r2SCAN gives CaCoZnP in P4/nmm a mean Bader charge (Ca) of 1.37 e, a mean Bader charge (Co) of 0.06 e, a mean Bader charge (Zn) of -0.44 e and a mean Bader charge (P) of -0.99 e.
r²SCAN+U gives TiVO4 in C2/m, monoclinic an elastic constant (C44) of 54.1 GPa, an elastic constant (C55) of 47.8 GPa, an elastic constant (C66) of 49.3 GPa, an elastic constant (C15) of -3.0 GPa, an elastic constant (C25) of -13.2 GPa and an elastic constant (C35) of 0.1 GPa.